single Pt atom on freestanding GaSe monolayer with one Se vacancy in the top Se layer by r2SCAN+rVV10 (remark: not checked against measurements; the path crosses beside the opening) -> cross-layer diffusion barrier from the global-minimum site 3.77 eV
one Ta atom on free-standing pristine monolayer 1H-MoTe2 by rev-vdW-DF2 on r2SCAN+rVV10 geometries (remark: not checked against measurements; the top is a crossing of two electronic states; assumes that the spin changes freely) -> cross-layer diffusion barrier from the global-minimum site 4.27 eV
lone tungsten adatom on suspended monolayer 1H-MoS₂ with one oxygen dopant replacing an S atom of the upper face by HSE06+rVV10 on r2SCAN+rVV10 geometries (remark: not checked against measurements; the atom pulls one of the sheet's from its place; assumes that the spin changes freely; a lower state that displaces an atom of the sheet isn't counted) -> cross-layer diffusion barrier from the global-minimum site 3.41 eV
one Ca atom on free-standing monolayer 1H-WSe2 with one W vacancy by HSE06+rVV10 on r2SCAN+rVV10 geometries (remark: not checked against measurements; assumes that the spin changes freely; leaving the opening costs more) -> cross-layer diffusion barrier from the global-minimum site 2.48 eV
single Sn atom on freestanding GaSe monolayer with one Se vacancy in the top Se layer by RPBE on r2SCAN+rVV10 geometries (remark: not checked against measurements; may not be converged; assumes that the spin changes freely) -> cross-layer diffusion barrier from the global-minimum site 2.11 eV
lone tantalum atom on a free-standing one-layer 1H-NbS₂ membrane with one vacant S column (two S atoms missing) by rev-vdW-DF2 (remark: not checked against measurements) -> cross-layer diffusion barrier from the global-minimum site 1.66 eV
single Ti atom on freestanding InSe monolayer with one Se vacancy in the top Se layer by r2SCAN+rVV10 (remark: not checked against measurements; leaving the opening costs more; a lower state that displaces an atom of the sheet isn't counted) -> cross-layer diffusion barrier from the global-minimum site 1.41 eV
Cr single atom + V_S(top) in free-standing 1T-SnS₂ monolayer by r2SCAN+rVV10 (remark: not checked against measurements; a lower state that displaces an atom of the sheet isn't counted) -> cross-layer diffusion barrier from the global-minimum site 2.21 eV
single Ti atom on freestanding GaS monolayer with one S vacancy in the top S layer by RPBE on r2SCAN+rVV10 geometries (remark: not checked against measurements; leaving the opening costs more; a lower state that displaces an atom of the sheet isn't counted) -> cross-layer diffusion barrier from the global-minimum site 2.16 eV
one Rh atom on free-standing pristine monolayer 1H-MoTe2 by rev-vdW-DF2 on r2SCAN+rVV10 geometries (remark: not checked against measurements) -> cross-layer diffusion barrier from the global-minimum site 1.75 eV
single Sc atom on freestanding GaS monolayer with one S vacancy in the top S layer by r2SCAN+rVV10 (remark: not checked against measurements; leaving the opening costs more) -> cross-layer diffusion barrier from the global-minimum site 2.67 eV
single Mg atom on freestanding pristine monolayer InSe by rev-vdW-DF2 on r2SCAN+rVV10 geometries (remark: not checked against measurements; may not be converged) -> cross-layer diffusion barrier from the global-minimum site 1.43 eV
Na single atom on suspended monolayer h-BN containing a four-atom vacancy cluster (N + 3 nearest neighbours) by rev-vdW-DF2 on r2SCAN+rVV10 geometries (remark: not checked against measurements; leaving the opening costs more) -> cross-layer diffusion barrier from the global-minimum site 0.05 eV
Mo single atom + V_S(top) in free-standing 1T-PtS₂ monolayer by RPBE on r2SCAN+rVV10 geometries (remark: not checked against measurements; assumes that the spin changes freely; leaving the opening costs more; a lower state that displaces an atom of the sheet isn't counted) -> cross-layer diffusion barrier from the global-minimum site 2.06 eV
Rh single atom + V_S(top) in free-standing 1T-SnS₂ monolayer by RPBE on r2SCAN+rVV10 geometries (remark: not checked against measurements) -> cross-layer diffusion barrier from the global-minimum site 2.29 eV
one Sr atom on suspended single-layer 1H-TaS₂ containing one Ta vacancy by rev-vdW-DF2 (remark: not checked against measurements; the highest hop lies on one face, not in the crossing) -> cross-layer diffusion barrier from the global-minimum site 1.17 eV
one W atom on free-standing graphene with a divacancy whose 4 rim atoms are replaced by N and O in turn by RPBE on r2SCAN+rVV10 geometries (remark: not checked against measurements; assumes that the spin changes freely; leaving the opening costs more; a lower state that displaces an atom of the sheet isn't counted) -> cross-layer diffusion barrier from the global-minimum site 2.81 eV
one Bi atom on suspended single-layer 1H-MoSe₂ containing one Mo vacancy by RPBE on r2SCAN+rVV10 geometries (remark: not checked against measurements; assumes that the spin changes freely; leaving the opening costs more) -> cross-layer diffusion barrier from the global-minimum site 2.14 eV
one Hf atom on a free-standing pristine WSe₂ monolayer with the trigonal prismatic 1H structure by RPBE on r2SCAN+rVV10 geometries (remark: not checked against measurements; the highest hop lies on one face, not in the crossing; assumes that the spin changes freely; a lower state that displaces an atom of the sheet isn't counted) -> cross-layer diffusion barrier from the global-minimum site 0.77 eV
one Pt atom on suspended graphene with a V2 defect whose 4 dangling-bond atoms are exchanged alternately for N and O by r2SCAN+rVV10 (remark: not checked against measurements; leaving the opening costs more) -> cross-layer diffusion barrier from the global-minimum site 1.26 eV
single Al atom on freestanding graphene with a double vacancy by HSE06+rVV10 on r2SCAN+rVV10 geometries (remark: not checked against measurements; leaving the opening costs more) -> cross-layer diffusion barrier from the global-minimum site 3.81 eV
one Ru atom on free-standing monolayer 1T-TiS2 with one S vacancy in the upper face by rev-vdW-DF2 on r2SCAN+rVV10 geometries (remark: not checked against measurements; a lower state that displaces an atom of the sheet isn't counted) -> cross-layer diffusion barrier from the global-minimum site 1.44 eV
one Mn atom on free-standing graphene with a divacancy whose 4 rim atoms each carry one H by HSE06+rVV10 on r2SCAN+rVV10 geometries (remark: not checked against measurements; assumes that the spin changes freely) -> cross-layer diffusion barrier from the global-minimum site 1.05 eV
one Sn atom on suspended single-layer 1H-TaS₂ containing one Ta vacancy by RPBE on rev-vdW-DF2 geometries (remark: not checked against measurements; leaving the opening costs more) -> cross-layer diffusion barrier from the global-minimum site 0.99 eV